First-principles data

## interstitial hydrogen in amorphous indium hafnium zinc oxide (In:Hf:Zn = 3:1:2), EF at CBM, ½H₂ as reference state, 145-atom structure no. 2
r²SCAN results
remark: a learned potential made the glass; the activation energy is too high, to judge by measurements on In-Ga-Zn oxides
combined formation (lowest) and long-range migration energy, E_f + Eb, in the +1 charge state: 0.29 eV

## interstitial hydrogen in amorphous indium gallium tin oxide (In:Ga:Sn = 4:1:1), EF at CBM, ½H₂ as reference state, 155-atom structure no. 1
DD-PBE0 results
remark: a learned potential made the glass; the activation energy is too high, to judge by measurements on In-Ga-Zn oxides
combined formation (lowest) and long-range migration energy, E_f + Eb, in the +1 charge state: 0.21 eV